DFT results

When an N dangling bond backed by two Si in which Se replaces the N, near the interface of Si2N2O on Si(001) (0.4 Å into the a-Si2N2O from interface 1) is calculated with TASK (remark: one site in one model; shallow levels aren't counted), the equilibrium charge state for any Fermi level position in the Si gap is 0.00 e. We ran B3LYP-D4/C-PCM on the Si(OH)2F-OSi(OH)3 cluster (model of SiO2) at the intermediate of Si-O bond scission by H3O⁺ acid hydrolysis in water (no further explicit waters, etchant at 1 mol/L, associative path; at this point: adduct) and found that its Si–O(leaving group) distance is 1.880 Å. We ran r²SCAN+rVV10 on the reaction O-TiCl3* + H2O → O-TiCl2(OH)* + HCl (co-reactant's ligand exchange; following O-H* + TiCl4 → O-TiCl3* + HCl; the grafted Ti is bonded to one O and two OH of the surface) on hydroxylated hexagonal La2O3(0001), with 10.0 OH per nm² (1.20 nm² cell) (remark: not checked against measurements) and found that its adsorption energy before reaction (negative if bound) is -0.99 eV, its reaction energy after desorption of the gaseous product, relative to the separated reactants is 0.52 eV, its ΔE_rxn from the separated reactants to the adsorbed products, prior to desorption is -0.12 eV and its energy of desorption of the gaseous product is 0.64 eV. We ran r2SCAN on tetragonal (P42/nmc) ZrO2 with Ca on 6.25% of the cation sites and Mo on 6.25% of the cation sites (stress-free, one quasi-random Zr28Ca2Mo2O64 cell) (remark: not checked against measurements; the tetragonal cell is distorted, and is tetragonal only on average) and found that its average high-frequency dielectric constant ε_∞ is 5.07. When an In atom (with a share of the trapped electrons; neighbours O at 2.14, 2.17, 2.20, 2.27 and 2.49 Å; nearest metal Ga at 2.68 Å; 2.75 Å from the defect) at interstitial H (charge -1; as a hydroxyl; nearest metals Ga at 2.5 Å, In at 2.7 Å, In at 2.8 Å, In at 3.2 Å and Ga at 3.2 Å) in a-In–Ga–Zn–O with cation ratio In:Ga:Zn = 1:4:1 is calculated with r2SCAN (remark: such values missed their lab check, which had only other elements; a learned potential made the glass; metals trap two of the electrons, and in HSE06 such forms are almost never as stable as charge +1), the indium-115 quadrupolar coupling C_Q is 134 MHz and the EFG tensor asymmetry is 0.66. When the band of the Al-C stretch of CH3 bonded to Al (one mode per cell) at the reacting site before the step AlMe2* → AlMe* + Me* (earlier: AlMe3 monomer dissociates at its bond to Me) on clean Ru(0001) (cell area 1.0 nm²) is calculated with rev-vdW-DF2 (remark: one Me had left the Al atom beforehand, which the equation doesn't show; other bonds also changed, which the equation doesn't show), the avg. bond length (stretching bonds) is 1.964 Å. We ran r²SCAN-D4//ωB97X-D3(BJ) on WO2(CH3O)Cl + CH3OH → WO2(CH3O)2 + HCl (gas-phase protonolysis) (remark: the same calculation in ωB97M-V missed its lab check on transition metals' reaction enthalpies) and found that its reaction enthalpy ΔH_r (298 K) is 10.4 kJ mol⁻¹. When a Cl atom (in Cl3Zr; bonded to Zr) of the adsorbed product of the step ZrCl4 → ZrCl3* + Cl* on bare m-HfO2(-111) surface (at a coverage of 0.76/nm²) is calculated with PBEsol ΔSCF on r²SCAN+rVV10 geometries (remark: not checked against measurements; the product may have lower forms), the Cl 2p3/2 XPS chemical shift referenced to the Cl atom bonded to Zr in the free ZrCl4 molecule is -2.05 eV.